r2SCAN gives orthorhombic Ba2AuZn3 in No. 69 a R at λ = 450 nm of 58 %, a R at λ = 550 nm of 66 %, a R at λ = 633 nm of 67 % and a R at λ = 650 nm of 67 %.